Computed values

Crystal; Symmetry; System; Theory; Remark; Result
tungsten; Im-3m; ordered Cr-for-W substitution (1 per 16 W sites), neutral W15Cr supercell, space group Pm-3m, uniaxial tension along [100], transverse stresses relaxed; r²SCAN; run without spin, though a magnetic state lies lower at the highest stress; "volume change (at 15% tensile strain) 5.0 %; volume change (at 17.5% tensile strain) 5.3 %; volume change (at 20% tensile strain) 5.2 %"
germanium telluride; R3m; polar rhombohedral structure, in uniaxial strain normal to (11-20), lateral lattice held; r²SCAN; -; "volume change (at 1.2% tensile strain) 1.2 %; volume change (at 3% tensile strain) 3.0 %"
rhodium silicide; P2_13; B20 structure, shear plane (001), shear direction [110], other stress components held at zero; r²SCAN; -; "volume change (at 1.4% shear strain) 0.0 %; volume change (at 3.5% shear strain) 0.1 %; volume change (at 7% shear strain) 0.2 %; volume change (at 10.5% shear strain) 0.5 %; volume change (at 14% shear strain) 0.9 %; volume change (at 17.5% shear strain) 1.5 %"
scandium nitride; Fm-3m; under uniaxial tension along [100], all other stress components relaxed; r²SCAN; past the first instability in r2SCAN; "volume change (at 5% tensile strain) 3.0 %; volume change (at 7.5% tensile strain) 4.6 %; volume change (at 10% tensile strain) 6.3 %; volume change (at 12.5% tensile strain) 8.0 %; volume change (at 15% tensile strain) 9.8 %; volume change (at 17.5% tensile strain) 11.6 %"